Within PET-OMat-S (machine-learned potential), monoclinic Ni2AgCu3 (Pm, No. 6) ((001)-plane biaxial strain: +1.2%) is found to have an energy relative to the unstrained cell of 3.002 meV/atom and a mean in-plane stress, positive in tension of 3.147 GPa.
trigonal Ag4ClI3 (P3m1, No. 156) (under +4.5% shear between [1-100] and [0001]) was studied in PET-MAD-S 1.6+D3(BJ) (machine-learned potential), where its energy relative to the unstrained cell equals -0.160 meV/atom and its shear stress equals 0.057 GPa.
Within rev-vdW-DF2, trigonal WMoSe2Te2 (P3m1, No. 156) ((0001)-plane biaxial strain: -1.5%) is found to have an energy relative to the unstrained cell of 6.360 meV/atom and a mean in-plane stress, positive in tension of -2.926 GPa.
Within DFT (PBEsol), orthorhombic Zr3HfO8 (Pmm2, No. 25) (ε_[100] = -0.75%, uniaxial) is found to have an energy relative to the unstrained cell of 0.508 meV/atom and a uniaxial stress, positive in tension of -1.816 GPa.